Formula, Case, Theory, Remark, Transition-state energy relative to the separated reactants [eV], Reaction barrier from the adsorbed state [eV]
OH-terminated amorphous SiO2 (4.1 OH nm⁻²), "reaction O-[C3H9Si]* + Ru(EtCp)2 → O-Ru(EtCp)* + [C3H9Si]EtCp (Ru(EtCp)2 = bis(ethylcyclopentadienyl)ruthenium) at a full inhibitor layer of hexamethyldisilazane (bound by SiMe3(NHSiMe3) + H* → SiC3H9* + SiC3H11N; 2.8 per nm²), less one molecule per cell,, in-plane cell area 1.45 nm²", HSE06-D3(BJ)//r2SCAN+rVV10, "not checked against measurements; a higher saddle may lie on the way; from a constrained structure, not a true saddle; one patch of a glass that a learned potential made; the slab has a lower form", 3.26, 4.08
Ru(0001) (clean surface), "reaction [CH3O3S]* + HfCp(NMe2)3 → NMe2* + [CH3O3S]Hf(C5H5)(NMe2)2* (HfCp(NMe2)3 = (cyclopentadienyl)tris(dimethylamido)hafnium) at a full inhibitor layer of methanesulfonic acid (bound by MeSO3H → CH3SO3* + ½ H2; 5.7 per nm²), in-plane cell area 1.57 nm²", rev-vdW-DF2//r2SCAN+rVV10, "not checked against measurements; from a constrained structure, not a true saddle; its electronic state is in doubt", 6.07, 6.71